[HSE06 at r2SCAN's lattice] orthorhombic disilicon dinitride oxide in Cmc2_1, interstitial hydrogen next to substitutional phosphorus on the silicon site, C1 geometry, q = 0: H-P bond distance at the defect site = 1.416 Å
[HSE06 at r2SCAN's lattice] gallium phosphide, interstitial hydrogen next to substitutional zinc on the gallium site, q = 0, C3v: H–P bond length at the defect (64-site supercell, single k-point) = 1.403 Å
[HSE06 at r2SCAN's lattice] indium phosphide, interstitial hydrogen, q = +1, C3v (remark: further local modes may be missing): H–P bond length at the defect (64-site supercell, single k-point) = 1.416 Å